Calculated properties

[PBE0-D3(BJ)] gaseous CuCp(py), py: pyridine: minimum Cu-C distance from the central atom to a ligand = 2.192 Å, longest Cu–C coordination distance at the Cu center = 2.210 Å, r(Cu-N) between the central atom and the ligand = 1.887 Å, IAO net atomic charge on the central copper atom = 0.79 e, net atomic charge of the central copper atom by Bader partitioning = 0.54 e
[DFT-r2SCAN] low-density amorphous InGaZnO₄ (4.75 g/cm³), In atom (with a share of the trapped electrons; neighbours O at 2.14, 2.16, 2.18, 2.33 and 2.41 Å; nearest metal In at 2.97 Å; 2.78 Å from the defect) at interstitial H (charge -1; as a hydroxyl; nearest metals Zn at 2.5 Å, In at 2.8 Å, Ga at 2.9 Å, In at 2.9 Å and Ga at 3.5 Å) (remark: not checked against measurements; a learned potential made the glass; it may ionize in a larger cell; metals trap two of the electrons, and in HSE06 such forms are almost never as stable as charge +1; includes a lasting rearrangement of the glass; without the cell's charged background, about 0.2 eV higher per unit of positive charge; with the core hole its sign may differ): In 1s binding energy shift without final-state effects, relative to the In average in the defect-free film = 0.20 eV, initial-state chemical shift of the In 1s XPS binding energy from the same atom's defect-free value = 0.33 eV
[RPBE//r2SCAN+rVV10] bare Ru(0001), inhibitor layer of phenylphosphonic acid (bound by PhPO3H2 → PC6H6O3* + ½ H2), 1.57 nm² cell (remark: r2SCAN+rVV10 missed its lab check on layers' densities and losses): differential adsorption reaction energy per molecule, 0 → 0.6 molecules/nm² (negative = exothermic) = -1.42 eV, differential adsorption reaction energy per molecule, 0.6 → 1.3 molecules/nm² (negative = exothermic) = -1.10 eV, differential adsorption reaction energy per molecule, 1.3 → 1.9 molecules/nm² (negative = exothermic) = -0.81 eV, differential adsorption reaction energy per molecule, 1.9 → 2.5 molecules/nm² (negative = exothermic) = 0.74 eV
[DFT-HSE06] m-ZrO₂, O interstitial (Oᵢ), charge -1, spin 1/2, about C1 symmetry, nucleus: O with 3 Zr at 2.06 to 2.12 Å, 4.46 Å from the atom with the most spin (remark: this charge is never the stable one): local p-channel spin population (PAW-sphere projection) = 0.014 electrons
[transition-state theory on rev-vdW-DF2//r2SCAN+rVV10] bare Cu(111), reaction Hf(NMe2)4 → Hf(NMe2)3* + NMe2* (Hf(NMe2)4 = tetrakis(dimethylamido)hafnium) at a full inhibitor layer of 1-octanethiol (bound by OctSH → C8H17S* + ½ H2; 6.1 per nm²), less one molecule per cell,, 1.48 nm² cell, gas at 10 Pa (remark: not checked against measurements; a surface atom is drawn up, over an unknown barrier; from a constrained structure, not a true saddle; the final products' energy is unknown; the inhibitors move aside, over an unknown barrier; with estimated vibrations): log10 of the site-normalized net reaction rate in s⁻¹ at 150 °C, with competing channels neglected = -86.4, log10 of the site-normalized net reaction rate in s⁻¹ at 250 °C, with competing channels neglected = -70.9, log10 of the site-normalized net reaction rate in s⁻¹ at 350 °C, with competing channels neglected = -60.4
[DFT (LDA)] polar orthorhombic (Pca21) HfO₂ with Be on 3.12% of the cation sites and compensating vacancies on 1.56% of the O sites, (111)-oriented film, ε = +2% (biaxial), one Hf₃₁BeO₆₃ special quasirandom structure, monodomain, x1 along the long cell axis, x3 along P referenced to fluorite (remark: not checked against measurements): piezoelectric stress coefficient e33 = -1.71 C m⁻², piezoelectric stress coefficient e31 = -1.83 C m⁻², piezoelectric stress coefficient e32 = -1.52 C m⁻², piezoelectric stress coefficient e15 = -0.15 C m⁻², piezoelectric stress coefficient e24 = 0.66 C m⁻²
[r2SCAN+rVV10//rev-vdW-DF2] ring-opening step cyclo[CCCHCHCH]* -> CCHCHCHC* on the Mo(110) surface (remark: the same calculation in rev-vdW-DF2 missed its lab check): activation energy (Ea) relative to the adsorbed reactant state = 0.81 eV
[DFT-r2SCAN] Zr substituting for Al at the Σ9 (221)[1-10] symmetric tilt grain boundary in CsCl-type NiAl, substituting on the most compressed Al site, one solute atom per 0.74 nm² (remark: not checked against measurements): ΔE_seg from a substitutional site in bulk NiAl (negative = attractive) = -0.64 eV
[optB88-vdW//rev-vdW-DF2] CH3CHNCH3 adsorbed on Al/Sc-terminated Al3Sc(111) (remark: the same calculation in rev-vdW-DF2 missed its lab check): E_ads (negative if bound) = -1.82 eV, formation energy relative to CH₄(g), NH₃(g) and H₂(g) = 1.59 eV
[r2SCAN+rVV10//rev-vdW-DF2] reaction SiH2SiH2* → 2 SiH2* on Co/Si-terminated CoSi(100) precovered with 12.8 Si per nm², slab cell with a surface area of 1.17 nm² (remark: the same calculation in rev-vdW-DF2 missed its lab check on clean surfaces' barriers; the slab's lower magnetic state isn't used): reverse activation energy relative to the separately adsorbed products = 1.14 eV, ETS(covered) − ETS(clean), both relative to the gas phase = 2.17 eV
[ωB97X-D3(BJ)] gaseous MnOBr2, name: dibromooxomanganese: internuclear separation R(Mn–O) = 1.553 Å, Mn(center)–Br(ligand) distance = 2.260 Å, Br-Mn-Br bond angle = 126 degrees, θ_Br-Mn-O = 117 degrees
[r2SCAN molecular dynamics] a-SiO₂ (free OH areal density 1.4 nm⁻²), one impact of a neutral 25 eV Ar atom, incident along the normal, on a line that passes 1.52 Å from O 3.6 Å below the top and 1.12 Å from O 6.3 Å below the top, slab at 0 K, depths below the host's highest atom, negative above it (remark: the total energy wasn't well conserved; one trajectory, not a mean; a learned potential made the glass): total kinetic energy of the slab atoms after 517.5 fs = 3.13 eV, total kinetic energy of the slab atoms after 558 fs = 2.92 eV